Compound & Case & Method & Remark & Result \\
\hline
methyl-functionalized amorphous SiO$_2$ (model of SiOCH) with 2.8 Si-CH$_3$/nm² and 1.4 OH/nm² & bis(ethylcyclopentadienyl)ruthenium adsorbed on a full inhibitor layer of (dimethylamino)dimethyl(3,3,3-trifluoropropyl)silane (bound by SiMe2(C2H4CF3)(NMe2) + H* → SiC5H10F3* + C2H7N; 0.7 per nm²), 1.45 nm² cell & transition-state theory on ωB97M-V//r²SCAN+rVV10 & not checked against measurements; one patch of a glass that a learned potential made; the slab may have a lower form; with estimated vibrations & Arrhenius activation energy of molecular desorption at 250 °C 0.71 eV; 150 °C rate constant for desorption as the intact molecule, as log10(k/s⁻¹) 9.8; 250 °C rate constant for desorption as the intact molecule, as log10(k/s⁻¹) 11.4; 350 °C rate constant for desorption as the intact molecule, as log10(k/s⁻¹) 12.5 \\
clean Ru(0001) & RuO4 adsorbed on a full inhibitor layer of bis(dimethylamino)dimethylsilane (bound by SiMe2(NMe2)2 → SiC6H17N2* + ½ H2; 1.9 per nm²), less one molecule per cell,, 1.57 nm² cell & transition-state theory on optB88-vdW//r²SCAN+rVV10 & not checked against measurements; with estimated vibrations & Arrhenius activation energy of molecular desorption at 250 °C 4.44 eV; 150 °C rate constant for desorption as the intact molecule, as log10(k/s⁻¹) -35.2; 250 °C rate constant for desorption as the intact molecule, as log10(k/s⁻¹) -25.1; 350 °C rate constant for desorption as the intact molecule, as log10(k/s⁻¹) -18.2 \\
amorphous Al2O3 with 7.2 OH per nm² & bis(ethylcyclopentadienyl)ruthenium adsorbed on a full inhibitor layer of bis(dimethylamino)dimethylsilane (bound by SiMe2(NMe2)2 + H* → SiC4H12N* + C2H7N; 1.8 per nm²), 1.11 nm² cell & transition-state theory on rev-vdW-DF2//r²SCAN+rVV10 & not checked against measurements; one patch of a glass that a learned potential made; the slab has a lower form; with estimated vibrations & Arrhenius activation energy of molecular desorption at 250 °C 0.54 eV; 150 °C rate constant for desorption as the intact molecule, as log10(k/s⁻¹) 11.8; 250 °C rate constant for desorption as the intact molecule, as log10(k/s⁻¹) 13.0 \\
amorphous HfO2 with 6.7 OH per nm² & 1-hexyne adsorbed, 1.19 nm² cell & transition-state theory on r²SCAN+rVV10 & not checked against measurements; one patch of a glass that a learned potential made & Arrhenius activation energy of molecular desorption at 250 °C 0.89 eV; log10 of the frequency factor for molecular desorption in s⁻¹ at 250 °C 17.1; 150 °C rate constant for desorption as the intact molecule, as log10(k/s⁻¹) 6.5; 250 °C rate constant for desorption as the intact molecule, as log10(k/s⁻¹) 8.5; 350 °C rate constant for desorption as the intact molecule, as log10(k/s⁻¹) 9.9; 450 °C rate constant for desorption as the intact molecule, as log10(k/s⁻¹) 10.9 \\